r²SCAN gives CsAgF2 (space group R-3m) (on the lattice of RbAgF2) (remark: without LO-TO splitting) a top optical phonon of 537 cm-1. GGA-PBEsol gives ScSbCo2O6 (space group R3, rhombohedral) (remark: not the ground state; without LO-TO splitting) a top optical phonon of 628 cm-1. GGA-PBEsol predicts that In4S4TeSe (space group Imm2, orthorhombic) (+1.5% shear strain between [010] and [001]) (remark: without LO-TO splitting) has a top optical phonon of 337 cm-1. HSE06+D3(BJ) gives HfTiSe2Te2 (space group P-3m1, trigonal) (+0.5% uniaxial strain along [11-20]) (remark: without LO-TO splitting) a top optical phonon of 308 cm-1.